Simulation summary

formula & symmetry & case & theory & remark & result \\
\hline
palladium silicide (Pd₂Si) & P-62m & structure type Fe₂P, shear plane (01-10), shear direction [0001], other σ_ij = 0 & r²SCAN & - & true shear stress (at 1.4% shear strain) 1.45 GPa; true shear stress (at 3.5% shear strain) 3.58 GPa; true shear stress (at 7% shear strain) 6.95 GPa \\
ruthenium (Ru) & Fm-3m & under (001)[100] shear, all other stress components relaxed & GGA-PBEsol & past the first instability in r2SCAN & true shear stress (at 22.8% shear strain) 39.3 GPa; true shear stress (at 23.6% shear strain) 38.5 GPa; true shear stress (at 24.5% shear strain) 37.2 GPa \\
germanium (Ge) & Fd-3m & ordered alloy with In on 1 of 16 Ge sites, F-43m Ge₁₅In cell, zero net charge, (111)[11-2] shear deformation with all other strains free to relax & r²SCAN & - & true shear stress (at 1.4% shear strain) 0.41 GPa; true shear stress (at 3.5% shear strain) 1.07 GPa; true shear stress (at 7% shear strain) 2.11 GPa; true shear stress (at 10.5% shear strain) 3.10 GPa; true shear stress (at 14% shear strain) 3.95 GPa; true shear stress (at 17.5% shear strain) 4.65 GPa \\
nickel monoaluminide (NiAl) & Pm-3m & shear plane (110), shear direction [001], constant isotropic confining pressure 4 GPa, all other stresses relaxed, stress and strain zeroed after pressurization & GGA-PBEsol & - & true shear stress (at 1.4% shear strain) 1.87 GPa; true shear stress (at 3.5% shear strain) 4.65 GPa; true shear stress (at 7% shear strain) 9.04 GPa; true shear stress (at 10.5% shear strain) 12.8 GPa; true shear stress (at 14% shear strain) 15.6 GPa; true shear stress (at 17.5% shear strain) 17.5 GPa \\
trimolybdenum silicide (Mo₃Si) & Pm-3n & structure type Cr₃Si, shear plane (001), shear direction [110], other σ_ij = 0 & GGA-PBEsol & - & true shear stress (at 1.4% shear strain) 1.63 GPa; true shear stress (at 3.5% shear strain) 4.07 GPa; true shear stress (at 7% shear strain) 8.12 GPa; true shear stress (at 10.5% shear strain) 12.0 GPa; true shear stress (at 14% shear strain) 15.5 GPa; true shear stress (at 17.5% shear strain) 18.3 GPa \\
IrO2 & P42/mnm & rutile-type structure, in shear on (001) along [010], other stresses relaxed & RPBE & - & true shear stress (at 21% shear strain) 22.5 GPa; true shear stress (at 24.5% shear strain) 26.0 GPa; true shear stress (at 28% shear strain) 29.3 GPa; true shear stress (at 31.5% shear strain) 32.2 GPa; true shear stress (at 35% shear strain) 34.4 GPa; true shear stress (at 36.8% shear strain) 35.1 GPa \\
hafnium diboride (HfB₂) & P6/mmm & structure type AlB₂, shear plane (10-10), shear direction [-12-10], other σ_ij = 0 & r²SCAN & - & true shear stress (at 19.9% shear strain) 41.6 GPa; true shear stress (at 21% shear strain) 41.6 GPa; true shear stress (at 21.9% shear strain) 41.1 GPa; true shear stress (at 22.8% shear strain) 39.8 GPa; true shear stress (at 24.5% shear strain) 35.7 GPa \\
Mo₃Al & Pm-3n & structure type Cr₃Si, shear plane (001), shear direction [110], other σ_ij = 0 & RPBE & - & true shear stress (at 1.4% shear strain) 1.42 GPa; true shear stress (at 3.5% shear strain) 3.53 GPa; true shear stress (at 7% shear strain) 6.94 GPa; true shear stress (at 10.5% shear strain) 10.2 GPa; true shear stress (at 14% shear strain) 13.1 GPa; true shear stress (at 17.5% shear strain) 15.6 GPa \\
silica (SiO₂) & P4₁2₁2 & α-cristobalite, shear on (011) along [100], other stresses relaxed & RPBE & - & true shear stress (at 1.4% shear strain) 0.49 GPa; true shear stress (at 3.5% shear strain) 1.23 GPa; true shear stress (at 7% shear strain) 2.44 GPa; true shear stress (at 10.5% shear strain) 3.62 GPa; true shear stress (at 14% shear strain) 4.77 GPa; true shear stress (at 17.5% shear strain) 5.90 GPa \\
TiB2 & P6/mmm & AlB2-type structure, in shear on (10-10) along [-12-10], other stresses relaxed & r²SCAN & - & true shear stress (at 1.4% shear strain) 4.28 GPa; true shear stress (at 3.5% shear strain) 10.7 GPa; true shear stress (at 7% shear strain) 21.1 GPa; true shear stress (at 10.5% shear strain) 31.1 GPa; true shear stress (at 14% shear strain) 40.4 GPa; true shear stress (at 17.5% shear strain) 48.7 GPa \\
aluminum nitride (AlN) & F-43m & under (111)[11-2] shear, all other stress components relaxed & GGA-PBEsol & - & true shear stress (at 38.5% shear strain) 9.93 GPa \\
iron (Fe) & Im-3m & under (123)[-1-11] shear, all other stress components relaxed & GGA-PBEsol & functionals differ widely for this metal & true shear stress (at 1.4% shear strain) 1.24 GPa; true shear stress (at 3.5% shear strain) 2.95 GPa; true shear stress (at 7% shear strain) 5.48 GPa; true shear stress (at 10.5% shear strain) 7.36 GPa; true shear stress (at 14% shear strain) 8.33 GPa; true shear stress (at 17.5% shear strain) 8.86 GPa \\